* LaAgGa₅ (space group P4/mmm, #123): r2SCAN absorption of a small sphere in water (400 to 700 nm) 13 μm²/μm³, absorption of a small sphere in water (700 to 1350 nm) 3.3 μm²/μm³
* Y₃CTe₂ (space group C2/c, #15): r2SCAN+rVV10 permittivity at 633 nm (ε1) 11, permittivity at 633 nm (ε2) 3.4
* HfTa2NbC4 (space group P2/m): r2SCAN elastic constant (C44) 247 GPa, elastic constant (C55) 246 GPa, elastic constant (C66) 218 GPa, elastic constant (C15) -38.9 GPa, elastic constant (C25) 40.1 GPa, elastic constant (C35) -1.0 GPa
* Sc2MnRh3 (space group P-3m1): r2SCAN magnetisation 0.57 T, spin polarisation at Fermi level 6 %
* BaSrGe (space group Pnma): r2SCAN gap slope with pressure -54.3 meV/GPa, calculated gap slope with log volume 1.53 eV, calculated least direct gap slope with log volume 1.53 eV, hydrostatic bulk modulus 28.2 GPa
* CsKB8O12F2 (space group P321): r2SCAN quadrupole coupling size (K) 2.45 MHz, highest NQR line (K) 1.22 MHz, field gradient Vzz (F) 14.3 ×10²¹ V/m², field gradient's asymmetry (F) 0.00
* Li₃Sm₂DyTe₆ (space group C2/m, #12): r2SCAN+rVV10 distance to the next valence band 0.02 eV
* MoNiIr₂ (space group I4/mmm, #139): r2SCAN calculated band gap with spin-orbit coupling 0.00 eV
* Ca₃Cu₄Zn₄ (space group Immm, #71): r2SCAN unscreened plasma energy of free electrons 5.51 eV, least unscreened plasma energy over polarisations 5.23 eV, lowest plasmon 11.07 eV, plasmonic quality −ε1/ε2 at 633 nm 1.9, sunlight absorbed by an opaque piece 21 %, daylight through a 10 nm film 40 %
* C₁₅H₁₇ClN₂O (space group P1̄, #2): r2SCAN with spin–orbit coupling r2SCAN gap with the coupling 1.73 eV
* PrRh3C (space group Pm-3m): r2SCAN interband ε2 (3 eV) 17, interband ε2 (5 eV) 11
* AcFePoO6 (space group P-31c): r2SCAN+U shifted to the HSE06 gap refractive index at 589 nm (across c) 2.17, refractive index at 589 nm (along c) 2.06
* MoFe₂B (space group Cmcm, #63): r2SCAN formation energy -0.2 eV/atom
* Na₂NiO₃ (space group Fddd, #70): r2SCAN+U volume 10 Å³/atom
* YIrGe (space group P4/nmm, #129): r2SCAN resistivity times mean free path along worst axis 27.9 ×10⁻¹⁶ Ω m²
* Ca₂Pd₂Cu₄P₅ (space group I4/mmm, #139): r2SCAN wavelength (dip in reflectance) 720 nm, reflectance (dip in reflectance) 31 %